Calculated properties

Calculations on MoO2Cl2 adsorbed on a full inhibitor layer of 1,3-dimethylimidazol-2-ylidene (bound by IMe + H* → C5H9N2*; 0.7 per nm²) on a-SiO$_{2}$ with a surface OH coverage of 4.1 per nm² (1.45 nm² cell) with HSE06-D3(BJ)//r2SCAN+rVV10 (remark: not checked against measurements; includes a rearrangement of the surface; one patch of a glass that a learned potential made; the slab has a lower form) yield a molecular adsorption energy (negative if bound) of -1.56 eV.